Calculated properties

1. NbTa (space group R3̄m, #166): DFT (PBE) calculated band gap 0.0 eV